- alpha-Al₂O₃, Si_Al-Y_Al pair, charge +1, atom: Y with 9 O at 2.05 to 2.99 Å, part of the defect: HSE06 ΔSCF on r²SCAN geometries (remark: such values missed their lab check, which had only other elements) Y 3d BE shift referenced to the yttrium-on-aluminum defect with charge 0 0.52 eV